Calculated properties

Crystal, Space group, Method, Result
Cu1 F6 Fe1 Ni1, P4₂nm, r²SCAN+U, conduction-band effective mass parallel to the ab plane 9.5 m_e; electron effective mass along [001] 4.2 m_e
Br4 Cl2 In2 Nb1, C2/m, r²SCAN+rVV10, me* (20° from a*) 1.8 m_e; electron m* at 20° relative to the c axis 2.5 m_e; electron effective mass along b 2.5 m_e
K1 La1 P2 Se6, P2₁/c, r²SCAN+rVV10, electron effective mass 2.10 m_e
BP3N6, P21/c, r²SCAN, G 146 GPa; Young's modulus 347 GPa; lateral contraction ratio ν 0.19; volumetric mass density 3.26 g/cc; bulk modulus −V(∂P/∂V) 188 GPa; universal elastic anisotropy (AU) 0.44
Cu2 In1 Zr1, P6₃/mmc, r²SCAN, G 60.2 GPa; Young's modulus 156 GPa; lateral contraction ratio ν 0.30; volumetric mass density 8.29 g/cc; bulk modulus −V(∂P/∂V) 127 GPa; universal elastic anisotropy (AU) 0.04
SrLaCrO4, I4mm, r²SCAN+U, average QTAIM atomic volume of Sr 15.8 Å3; average QTAIM atomic volume of La 18.2 Å3; average QTAIM atomic volume of Cr 7.3 Å3; average QTAIM atomic volume of O 12.9 Å3
Au1 Ba2 Pt3 Zn4, P-4m2, r²SCAN, Ba 5d partial density of states at the Fermi level per eV per Ba atom 0.41; Pt 5d partial density of states at the Fermi level per eV per Pt atom 0.19; Au 5d partial density of states at the Fermi level per eV per Au atom 0.053; Zn 3d partial density of states at the Fermi level per eV per Zn atom 0.006
Er1 Ga1 Ni1, Pnma, r²SCAN, Vzz at the Ni nucleus 4.21 ×10²¹ V/m²; EFG asymmetry parameter η at the Ni site 0.45; absolute value of the nuclear quadrupole coupling constant of nickel 16.5 MHz; frequency of the uppermost Ni NQR line 8.52 MHz; Vzz at the Ga nucleus 5.92 ×10²¹ V/m²; EFG asymmetry parameter η at the Ga site 0.06
Ca4 Sr1 Te5, I4/mmm, r²SCAN+rVV10, ratio of bulk to shear moduli (K/G) 1.54; longitudinal elastic wave velocity (vl) 4.11 km/s; sound velocity vT (shear mode) 2.43 km/s; average acoustic velocity 2.69 km/s; ΘD 250 K; minimum lattice thermal conductivity 0.48 W/mK
Ca3 Ga1 In2, P-3m1, r²SCAN, ρλ along the worst axis 12.7 ×10⁻¹⁶ Ω m²
K2Ca3I8, C2/m, r²SCAN+rVV10, nearest-neighbour bond length d(Ca–I) 3.08 Å; nearest-neighbour bond length d(K–I) 3.46 Å
Ir2TaIn, P4/mmm, r²SCAN, N(EF) including spin-orbit coupling 0.52 per eV per atom
LaCuZn, C2/m, r²SCAN, La 5d partial density of states at the Fermi level per eV per La atom 0.92; La 4f partial density of states at the Fermi level per eV per La atom 0.11; Cu 3d partial density of states at the Fermi level per eV per Cu atom 0.075; Zn 3d partial density of states at the Fermi level per eV per Zn atom 0.008
Ga3 Ni1 Pt12, P4/mmm, r²SCAN, max. atomic-sphere spin moment ms 1.14 μB
hexagonal Mn3Ge, P63/mmc, r²SCAN, "Mn 3d orbital occupancy per atom 5.7; manganese 3d band centre (filled states only, Fermi level at zero) -2.99 eV; Ge 4s orbital occupancy per atom 1.5; germanium 4s band centre (filled states only, Fermi level at zero) -9.70 eV; Ge 4p orbital occupancy per atom 3.5; germanium 4p band centre (filled states only, Fermi level at zero) -4.14 eV"
Ge1 Pt2 Si1 Sr1, P4/nmm, r²SCAN, nearest-neighbour bond length d(Pt–Si) 2.45 Å; nearest-neighbour bond length d(Pt–Ge) 2.54 Å; nearest-neighbour bond length d(Sr–Si) 3.29 Å
As2 K2 V1, Ibam, r²SCAN+rVV10, magnetic moment 0.0 Bohr magnetons per atom
C₂₀H₁₃N₃OS, P-1, r²SCAN+rVV10, N 2p orbital occupancy per atom 3.6; normalized first moment of the occupied N 2p projected density of states about the VBM -4.22 eV; S 3p orbital occupancy per atom 3.1; normalized first moment of the occupied S 3p projected density of states about the VBM -4.81 eV
Ir1 Si1 Sr2, R3m, r²SCAN+rVV10, unscreened intraband plasma energy 4.23 eV; minimum unscreened plasma energy over polarizations 2.10 eV; lowest plasmon frequency 11.54 eV; quasi-static Q_LSPR (−ε1/ε2) at 633 nm 0.03; solar absorptance αs (opaque) 46 %; luminous transmittance T_lum for a 10 nm thin film 41 %
Cu1 Se1 Y2, Cmcm, r²SCAN, Y 4d partial density of states at the Fermi level per eV per Y atom 0.75; Cu 3d partial density of states at the Fermi level per eV per Cu atom 0.078; Se 4p partial density of states at the Fermi level per eV per Se atom 0.072
Cu1 Eu1 O1 Te1, P4/nmm, r²SCAN, V/N 20 Å³/atom
Ba2 Mg6 Sn3, P-62m, r²SCAN, L* value 78; CIE 1976 a* coordinate -2; CIELAB b* -1; CIELAB chroma C* 2
Sc5Mg5Ag2, C2/m, r²SCAN, ρλ along the worst axis 19.7 ×10⁻¹⁶ Ω m²; current spin polarisation P -9 %
Cu1 La1 Rh1 Sn2, P4/nmm, r²SCAN, La 5d partial density of states at the Fermi level per eV per La atom 0.68; La 4f partial density of states at the Fermi level per eV per La atom 0.10; Rh 4d partial density of states at the Fermi level per eV per Rh atom 0.49; Cu 3d partial density of states at the Fermi level per eV per Cu atom 0.094; Sn 5s partial density of states at the Fermi level per eV per Sn atom 0.039; Sn 5p partial density of states at the Fermi level per eV per Sn atom 0.40